DFT results

compound, case, functional, remark, "log10 of the net turnover frequency in s⁻¹ at 150 °C, neglecting competing reactions", "log10 of the net turnover frequency in s⁻¹ at 250 °C, neglecting competing reactions", "log10 of the net turnover frequency in s⁻¹ at 350 °C, neglecting competing reactions", "log10 of the net turnover frequency in s⁻¹ at 450 °C, neglecting competing reactions"
"methylated amorphous SiO2 (a model of SiOCH), with 2.8 Si-CH3 and 1.4 OH per nm², carrying the product of O-H* + Ru(dmbd)(CO)3 → O-Ru(CO)3(dmbd·H)*", "reaction Ru(CO)3(dmbd·H)* + H2 → Ru(CO)2(dmbd·H)(H2)* + CO, 1.45 nm² periodic slab, gas held at 10 Pa", transition-state theory on rev-vdW-DF2//r2SCAN+rVV10, not checked against measurements; one patch of a glass that a learned potential made; the ligand could probably leave far faster unaided; the saddle may be that of another motion; the slab may have a lower form; with estimated vibrations, -13.3, -10.0, -7.8, -6.2